Simulation summary

Task: estimate the r2SCAN+rVV10 result for the band of the bend of SiH bonded to three Si (2 modes per cell) at the reacting site after the step SiH4(g) → SiH3* + H* (at two neighbouring top atoms (bare Si and bare Si)) on otherwise H-covered Si(111) (1.2 nm² cell) (remark: not checked against measurements; this method's intensities are noisy on Si and Ge, and weak ones by twofold or more; the product may have lower forms).
Answer: infrared intensity (per cell, field normal to the surface) 0.0 km/mol